Calculated properties

| Crystal | Space group | System | Theory | Remark | Result |
|---|---|---|---|---|---|
| rutile TiO₂ supercell (8 formula units) containing 2 interstitial H plus 1 Mg substituting for Ti | - | lowest in energy of the arrangements tried, relaxed to σij = 0, Cm space group, indexed on the ideal rutile cell with a ≤ b | DFT (PBEsol) | not checked against measurements; undoped rutile TiO2 comes out much too soft; includes local shifts around the defects | site-averaged Ti polar displacement δa 0.088 angstrom; mean polar displacement Δ_Ti along b 0.046 angstrom; mean Ti polar displacement along the c axis 0.000 angstrom; polarization P from ionic displacements and formal charges 14.2 μC/cm² |
| CH2CHCHC adsorbed on Al/Rh-terminated RhAl(110) | - | - | rev-vdW-DF2 | - | net Bader charge of the adsorbate -0.91 e; work-function difference between the surface with and without the adsorbate, one adsorbate per 1.01 nm² -0.45 eV; highest harmonic vibrational frequency of the adsorbate 3119 cm⁻¹ |
| Ru_Al substitutional defect at the coincidence-site interface of RuAl(110) and TiN(111) with Ti termination of TiN | - | 13:21 surface-cell coincidence at 11.3° rotation, TiN strained by 1.7% and -1.2%, one antisite atom per 1.64 nm² | RPBE | not checked against measurements; an idealized interface, with no sites tried inside the TiN | E_seg,min (from a substitutional site in bulk RuAl, negative if bound) -0.61 eV |
| Si (elemental silicon) | - | monovacancy neighboring an O interstitial defect (V_Si–Oᵢ), total spin moment of 1 μB in the +1 charge state and 0 μB in the 0 charge state | HSE06 + one-dimensional multiphonon theory | a lower electronic state was found; one vibration describes it poorly; such values missed their lab check badly, and real capture can be far faster | hole trapping cross-section at 300 K, direct multiphonon mechanism, trap charge 0 before capture 8.5e-17 cm²; hole trapping cross-section at 150 K, direct multiphonon mechanism, trap charge 0 before capture 2.7e-18 cm²; hole trapping cross-section at 450 K, direct multiphonon mechanism, trap charge 0 before capture 2.4e-16 cm²; direct multiphonon hole capture coefficient at 300 K for the defect in charge state 0 1.3e-09 cm³/s; apparent activation energy Eσ for hole capture at charge 0, from the cross-section near 300 K 0.08 eV |
| reaction TiBr* → Ti* + Br* on Si-terminated C54-TiSi2(111) precovered with 8.8 Si per nm² | - | supercell area of 1.36 nm² | harmonic transition-state theory on rev-vdW-DF2 | this method missed its lab check on clean surfaces' barriers | log10 of the rate constant of the forward reaction in s⁻¹ at 200 °C 1.5; log10 of the rate constant of the forward reaction in s⁻¹ at 300 °C 3.3; log10 of the rate constant of the forward reaction in s⁻¹ at 400 °C 4.6; log10(k_rev/s⁻¹) at 300 °C, per site at unit coverages 10.7 |
| bare NiAl(110) | - | C atom (bonded to 3 H and C) of intact adsorbed HNEtMe, coverage 1.08 per nm² | r2SCAN ΔSCF on r2SCAN+rVV10 geometries | its lab check passed, but had no case like this; the hole is probably overscreened in this small cell; a charge-transfer final state, so the main line may lie higher | BE(C 1s) relative to the Fermi edge with single-line experimental calibration 286.05 eV |
| 4H-carborundum | P6₃mc, no. 186 | Mn substitutional on Si (Mn_Si), 4H, Si(k) site, charge state +1, 2 unpaired electrons | r2SCAN meta-GGA | - | on-site IFC of Mn (softest axis) 20.8 eV/Å²; on-site IFC of Mn (intermediate axis) 23.0 eV/Å²; maximum principal value of the onsite force-constant tensor Φii of the manganese atom 23.0 eV/Å² |
| α-quartz silicon dioxide | P3₂21, no. 154 | As substitutional on Si neighboring a F interstitial defect (As_Si–Fᵢ), charge +1, spin 1/2, about C1 symmetry, nucleus: O with 2 Si at 1.65 Å, 1.93 Å from the atom with the most spin | PBEsol on HSE06 geometries | - | isotropic part of the ¹⁷O hyperfine tensor -87.4 MHz; A_dip(¹⁷O) (A∥ = A_iso + 2A_dip) -65.0 MHz; oxygen-17 quadrupole coupling constant (QCC) 7.02 MHz; spin density integrated over the atom's Voronoi cell 0.392 electrons |
| gas-phase reaction BH2(iBu) → BH3 + Me2C=CH2 | - | - | ωB97M-V | - | imaginary frequency of the transition state (absolute value) 160 cm⁻¹; d(C-H) of the breaking bond in the transition state 1.864 angstrom; d(B-C) of the breaking bond in the transition state 1.783 angstrom; dTS(B-H), forming bond 1.218 angstrom |
| rutile GeO2 | P42/mnm | F on O's site next to a vacancy of Ge, in its lowest form at each charge | DD-r2SCAN | not checked against measurements | V_rel (q = -2, EF = VBM) 6.0 Å^3; ΔV_rel (q = -2, EF = EC) -10.7 Å^3 |
| silicon dangling bond with two N neighbors and one O neighbor, near the interface between Si(001) and Si₄O₅N₂ | - | 1.9 Å into the amorphous Si4O5N2 from interface 1, total charge 0, reaction: Si-H + HF → Si-F + H2 | HSE06 + transition-state theory with a kT/h prefactor | one path at one site in one model; not checked against measurements | log10 of the zero-point-energy-corrected forward reaction frequency in Hz (s⁻¹) at 125 °C -7.7; log10 of the zero-point-energy-corrected forward reaction frequency in Hz (s⁻¹) at 400 °C 0.9; log10(k_reverse [s⁻¹]) at 125 °C, incl. ZPE -22.1; log10(k_reverse [s⁻¹]) at 400 °C, incl. ZPE -7.6 |
| Si₃N₄ (amorphous, 4.3 NH₂ + 4.3 NH per nm²) | - | surface N atom (bonded to H and 2 Si; 3.5 Å below the adsorbate-free surface's top heavy atom) beside reacted MoF6 (split into F5Mo (on N) and F (on Si)), coverage 0.86 × 10¹⁴ cm⁻² | PBEsol ΔSCF on r2SCAN+rVV10 geometries | its lab check passed, but had no case like this; one small patch, and a learned potential made the glass; the surface is metastable, as it has a lower form; other products may be lower | EB(N 1s) (adsorbate-free surface E_vac = 0, calibrated to one experimental line) 401.92 eV; ΔBE(N 1s) vs. the substrate peak 0.75 eV |
| Ru_W point defect in suspended monolayer 2H-WSe₂ | - | - | rev-vdW-DF2 | such values missed their lab check | acceptor level (0/-) above Ev 1.57 eV; acceptor level (0/-) below Ec 0.03 eV; (0/-1) charge transition level relative to the vacuum level -3.74 eV |
| gas-phase dissociation AsH2(vinyl) → AsH(vinyl) + H | - | - | CCSD(T)//ωB97X-D3(BJ) | not checked against measurements | bond dissociation energy at 0 K 2.96 eV |
| polar orthorhombic (Pca21) ZrO2 with Ba on 3.12% of the cation sites and compensating vacancies on 1.56% of the O sites | - | (111) film at -2% biaxial strain, one quasi-random Zr31BaO63 cell, single domain, axis 1 the long one and 3 along the polarization as counted from fluorite | r2SCAN meta-GGA | not checked against measurements | d33,f (clamped film, out-of-plane) -4.72 pm/V |
| Σ43 (335)[1-10] symmetric tilt grain boundary in rock-salt TaC | - | - | RPBE | not checked against measurements | excess energy of the grain boundary per unit area 2.014 J m-2 |